interstitial oxygen near the interface between amorphous HfO2 and the underlying amorphous In3GaZn2O8, d = 0.5 Å from interface 2 (a-In3GaZn2O8 side), Hf_1O_1Zn_2 neighbour shell at q = 0, Hf_2Zn_1 at q = -2; hybrid DFT (HSE06) (remark: one site in one model; a metastable level; the glass itself may hold the carrier; includes a wider rearrangement of the stack; the defect moves or rebonds away from this site; this method missed its lab check); (0/-1) charge transition level above the VBM of amorphous In3GaZn2O8 2.23 eV; CTL (0/-1) depth below the a-In3GaZn2O8 CBM 0.04 eV; (0/-1) charge transition level above the VBM of amorphous HfO2 2.21 eV; CTL (0/-1) depth below the a-HfO2 CBM 3.34 eV